r2SCAN+rVV10 gives the reaction Zn-O + H2O → Zn-OH + H-O of one molecule with one Zn-O bond in amorphous InGaZnO4 (at one 1.97 Å bond picked for a low transition state, with the attacked Zn bonded to 4 O, and the leaving O to 2 Zn and 2 In at angles of 84°, 113° and 166° to the bond, with the molecule beside it, before it reacts) (remark: a learned potential made the glass; other bonds change too) an atoms-in-molecules (AIM) charge on the Zn undergoing attack of 1.30 e, a Bader charge on the leaving O atom of -1.28 e, a Bader charge of the oxygen from the molecule of -1.32 e and an AIM charge on the hydrogen atom being transferred of 0.65 e.